formula; space group; case; theory; remark; result
AgPbSeF (100); P4/nmm, no. 129; t_film = 4.1 Å; DFT-HSE06; -; ionisation energy 5.2 eV
silver bichromate (Ag₂Cr₂O₇); P-1, no. 2; Mg replacing Ag (5-fold site), 1 in every 8 substituted; DFT-r2SCAN; -; "unit-cell parameter a 6.727 Å; lattice constant b 6.932 Å; length of lattice vector c 7.184 Å; mean dopant–neighbour distance over the 5 closest atoms 2.058 Å; relative change in mean atomic volume 0.608 %"
indium gallium antimonide In₃GaSb₄; P-4m2, no. 115; Ge replacing Ga, 1 in every 4 substituted; DFT-r2SCAN; doubtful; "total spin magnetic moment of the cell 0.250 μB; largest local spin magnetic moment μ_spin 0.036 μB"
beryllium cadmium tin arsenide BeCdSn₂As₄; I-4, no. 82; Si replacing Sn (site 2 of 2), 1 in every 8 substituted; DD-RSH-CAM; -; "calculated max. energy gap near EF 0.878 eV; calculated electronic gap between occupied and empty levels 0.878 eV"